crystal, space group, theory, remark, result, expt.
ordered Ti0.5Zr0.5O2, P4/mmm, PBEsol, -, density 5.613 g/cm³; mean distance to the nearest neighbour 2.119 Å; lattice constant a 3.488 Å; lattice constant c 4.939 Å; mean distance from the Ti site to its 8 nearest neighbours 2.110 Å, "Ti0.5Zr0.5O2 (orthorhombic, Pbcn): density 5.15 g/cm³ (theoretical density from unit cell)"
SiIn, F-43m, LDA, doubtful, density 4.516 g/cm³, -
SnTiBa2O6, Pmm2, PBEsol, -, density 6.605 g/cm³; mean distance to the nearest neighbour 2.134 Å; lattice constant a 4.061 Å; lattice constant b 8.076 Å; lattice constant c 4.117 Å; mean distance from the Ba site to its 8 nearest neighbours 2.857 Å, -
BiAu2Ag, F-43m, PBEsol, -, density 14.77 g/cm³; mean distance to the nearest neighbour 2.960 Å; lattice constant a 6.837 Å; mean distance from the Bi site to its 8 nearest neighbours 2.960 Å, -
Pt2Pd2GeSi3, Pm, PBE, -, density 10.07 g/cm³; mean distance to the nearest neighbour 2.461 Å; lattice constant a 5.680 Å; lattice constant b 3.609 Å; lattice constant c 6.113 Å; β of the conventional cell 90.08 °, -
W3Ni2, P4/mmm, PBE, -, density 15.84 g/cm³; mean distance to the nearest neighbour 2.658 Å; lattice constant a 2.679 Å; lattice constant c 19.53 Å; mean distance from the W site to its 12 nearest neighbours 2.736 Å, -
Zr2HfSiO8, Pmm2, PBE, -, density 6.530 g/cm³; mean distance to the nearest neighbour 1.990 Å; lattice constant a 3.485 Å; lattice constant b 3.514 Å; lattice constant c 10.74 Å; mean distance from the Si site to its 4 nearest neighbours 1.917 Å, -
PtOS, P3m1, rev-vdW-DF2, -, density 9.468 g/cm³; mean distance to the nearest neighbour 2.222 Å; lattice constant a 3.371 Å; lattice constant c 4.334 Å; mean distance from the S site to its 6 nearest neighbours 2.587 Å, -